Computed values

## LaMg6Si2 (P4/mmm)
r²SCAN results
resistivity times mean free path along worst axis: 28.0 ×10⁻¹⁶ Ω m²

## Ga3PdNi2 (P4/mmm, no. 123)
r²SCAN results
resistivity times mean free path along worst axis: 9.82 ×10⁻¹⁶ Ω m²